{"compound": "strontium cobalt tungstate", "space_group": "I4/m, #87", "system": "(100)-oriented surface, 5.5 Å slab", "method": "r2SCAN", "remark": "not the ground state", "ionization energy [eV]": 4.95}
{"compound": "CoSrNa2O4", "space_group": "I-4, #82", "system": "(100)-oriented surface, 8.5 Å slab", "method": "PET-OMat-S+D3(BJ) (machine-learned potential)", "surface energy [J/m2]": 0.97}
{"compound": "Zn7MgS7Se", "space_group": "P3m1, #156", "system": "Br_S defect (site 6 of 7), 1/21 substitution", "method": "vdW-DF3-opt1", "remark": "doubtful: it includes the strain energy of another functional's geometry", "substitution energy [eV]": 1.82}
{"compound": "Ba6SSe5", "space_group": "C2/m, #12", "system": "P_Se defect (site 2 of 3), 1/15 substitution", "method": "HSE06", "remark": "doubtful", "computed widest gap near the Fermi level [eV]": 1.175}